r2SCAN+rVV10 predicts that a free-standing (100) slab of tetragonal (P42/nmc) ZrO2 with 8 cation layers (indexed on a 3.6 × 3.6 × 5.2 Å cell, with 3 NH3 taken up on each face per 37 Å² cell) (remark: not checked against measurements; some molecules are loosely bound and turn easily; sensitive to the arrangement of H; the k-mesh can miss a band edge) has a mean ionization potential (IP) of the top and bottom surfaces of 4.87 eV, an electron affinity E_vac − E_C (avg. of both sides) of 0.94 eV and a calculated E_g (counting any surface states) of 3.93 eV. r2SCAN+rVV10 predicts that an unsupported 8-cation-layer (011) slab cleaved from ferroelectric o-HfO2 (Pca21) (polar axis c, with 1 × (OH⁻ added on the positive face and H⁺ added on the negative face) per 37 Å² cell) (remark: not checked against measurements; sensitive to the arrangement of H; the k-mesh can miss a band edge) has an ionization potential of the positively poled surface of 6.96 eV, an IP (P⁻ surface) of 5.64 eV, a P+ surface electron affinity of 2.89 eV, an electron affinity of the negative polar surface of 1.57 eV and a calculated E_g (counting any surface states) of 4.07 eV. r2SCAN+rVV10 predicts that a freestanding Hf0.5Zr0.5O2 membrane with (111) faces and 2 cation layers, derived from the monoclinic P21/c polymorph (Hf and Zr in alternate planes, with 4 × (O replaced by 2 F) on each face per 49 Å² cell) (remark: not checked against measurements; it may have no barrier to the lower form; only metastable; the k-mesh can miss a band edge) has an ionization energy of the surface with the higher vacuum level of 10.27 eV, an ionisation potential referenced to the lower of the two faces' vacuum levels of 10.23 eV, an electron affinity χ on the side with the higher vacuum level of 5.23 eV, an electron affinity of the surface with the lower vacuum level of 5.20 eV and a calculated E_g (counting any surface states) of 5.03 eV. r2SCAN+rVV10 predicts that a free-standing fluorite-type CeO2 (Fm-3m) nanosheet with (110) faces and 8 cation layers (with 1 NH3 taken up on each face per 42 Å² cell) (remark: the same calculation in HSE06 missed its lab check; sensitive to the arrangement of H; the k-mesh can miss a band edge) has a depth of the bulk valence band maximum below the average of the two surface vacuum levels of 4.89 eV. one-shot HSE06 on r2SCAN+rVV10 orbitals and geometries predicts that a freestanding (11-20)-oriented α-Ga2O3 (corundum structure, R-3c) film 6 cation layers thick (indexed on a 5.0 × 5.0 × 13.4 Å cell, with 2 H2O taken up on each face per 39 Å² cell) (remark: not checked against measurements; sensitive to the arrangement of H; the k-mesh can miss a band edge) has a mean ionization potential (IP) of the top and bottom surfaces of 7.36 eV, an electron affinity E_vac − E_C (avg. of both sides) of 2.69 eV and a calculated E_g (counting any surface states) of 4.67 eV. one-shot HSE06 on r2SCAN+rVV10 orbitals and geometries predicts that a freestanding (001)-oriented brookite (Pbca) TiO2 film 3 cation layers thick (indexed on a 9.2 × 5.4 × 5.1 Å cell, bare) (remark: not checked against measurements; it may have no barrier to the lower form; only metastable; the k-mesh can miss a band edge) has a mean ionization potential (IP) of the top and bottom surfaces of 7.61 eV. r2SCAN+rVV10 gives a freestanding (0001)-oriented film of wurtzite GaN (P63mc, 4 cation layers thick) (2×2 cell, with 3 × (F⁻ added on the positive face and H⁺ added on the negative face) per 35 Å² cell) (remark: the same calculation in HSE06 missed its lab check; sensitive to the arrangement of H; the k-mesh can miss a band edge) a bulk-referenced ionization potential of the positively polarized surface of 7.56 eV and an E_vac − E_VBM(bulk) at the negative polar surface of 4.35 eV. r2SCAN+rVV10 predicts that a freestanding (11-20)-oriented film of wurtzite ZnO (P63mc, 10 cation layers thick) (with 2 H2O taken up on each face per 29 Å² cell) (remark: the same calculation in HSE06 missed its lab check; sensitive to the arrangement of H; the k-mesh can miss a band edge) has an ionisation energy from the bulk band edge (face with the higher vacuum level) of 5.70 eV and an ionization energy from the bulk VBM at the surface with the lower vacuum level of 5.67 eV. one-shot HSE06 on r2SCAN+rVV10 orbitals and geometries predicts that a freestanding rutile-type SnO2 (P42/mnm) nanosheet with (001) faces and a thickness of 11 cation layers (bare) (remark: this method missed its lab check; the k-mesh can miss a band edge) has a depth of the bulk valence band maximum below the average of the two surface vacuum levels of 7.48 eV.